First-principles data

## WVTi3Si3 (space group No. 182)
r2SCAN results
Ti3V2Si3–Ti3W2Si3 mixing energy (P63/mcm endmembers as reference): -17.02 meV/atom